First-principles data

HSE06 hybrid DFT predicts that CsLa2SbTe2 in P-3m1 has a calculated least direct gap of 1.67 eV and a calculated band gap with spin-orbit coupling of 0.80 eV. HSE06 hybrid DFT gives CuNaTe in P6_3/mmc a calculated least direct gap of 1.69 eV and a calculated band gap with spin-orbit coupling of 1.51 eV. HSE06 hybrid DFT predicts that BaMg2O12P2TlV in P-3 has a calculated least direct gap of 3.81 eV and a calculated band gap with spin-orbit coupling of 3.80 eV. HSE06 hybrid DFT gives ZnGeMoO6 in Pbcn a calculated least direct gap of 3.78 eV, a calculated band gap with spin-orbit coupling of 3.78 eV, a density of 5.91 g/cm³ and an energy above competing phases of 58 meV/atom.